DFT results

crystal & space group & system & functional & result \\
\hline
NiNb & P4/mmm & - & PBEsol+DMFT & largest local d moment surviving at long times in the paramagnet 0.138 μ_B; largest instantaneous d-electron local moment 1.744 μ_B; mass enhancement m*/m 1.267 \\
Ca2MnO3 & Immm & - & PBEsol+DMFT & largest local d moment surviving at long times in the paramagnet 4.132 μ_B; largest instantaneous d-electron local moment 4.235 μ_B \\
TiAl & Cmme & - & PBEsol+DMFT & largest local d moment surviving at long times in the paramagnet 0.219 μ_B; largest instantaneous d-electron local moment 1.676 μ_B; mass enhancement m*/m 1.208 \\
Al$_{3}$CoTi$_{2}$ & P4/mmm & - & PBEsol+DMFT & largest local d moment surviving at long times in the paramagnet 0.305 μ_B; largest instantaneous d-electron local moment 1.666 μ_B; mass enhancement m*/m 1.397 \\
Pt$_{6}$Ti$_{2}$HfSr$_{3}$ & Cmmm & - & PBEsol+DMFT & largest local d moment surviving at long times in the paramagnet 0.155 μ_B; largest instantaneous d-electron local moment 1.573 μ_B; mass enhancement m*/m 1.080 \\
Co$_{4}$Cs$_{2}$Se$_{3}$S & Amm2 & - & PBEsol+DMFT & largest local d moment surviving at long times in the paramagnet 0.588 μ_B; largest instantaneous d-electron local moment 1.558 μ_B; mass enhancement m*/m 1.797 \\
CoSi (cobalt monosilicide) & Pnma & - & PBEsol+DMFT & largest local d moment surviving at long times in the paramagnet 0.184 μ_B; largest instantaneous d-electron local moment 1.337 μ_B; mass enhancement m*/m 1.433 \\
Mo5NbRh2 & P-4m2 & on the lattice of Ta5NbRh2 & PBEsol+DMFT & largest local d moment surviving at long times in the paramagnet 0.195 μ_B; largest instantaneous d-electron local moment 1.817 μ_B; mass enhancement m*/m 1.190 \\
PdCs$_{2}$H$_{6}$ & Fm-3m & - & PBEsol+DMFT & largest local d moment surviving at long times in the paramagnet 0.000 μ_B; largest instantaneous d-electron local moment 0.833 μ_B \\
MoNbSSe$_{3}$ & P3m1 & - & PBEsol+DMFT & largest local d moment surviving at long times in the paramagnet 0.250 μ_B; largest instantaneous d-electron local moment 1.764 μ_B; mass enhancement m*/m 1.158 \\
CoCa$_{3}$C$_{4}$ & C2/m & -1% biaxial strain in the (100) plane & PBEsol+DMFT & largest local d moment surviving at long times in the paramagnet 0.403 μ_B; largest instantaneous d-electron local moment 1.370 μ_B; mass enhancement m*/m 1.719 \\
Co$_{2}$RuZrC & P4/mmm & - & PBEsol+DMFT & largest local d moment surviving at long times in the paramagnet 0.178 μ_B; largest instantaneous d-electron local moment 1.495 μ_B; mass enhancement m*/m 1.395 \\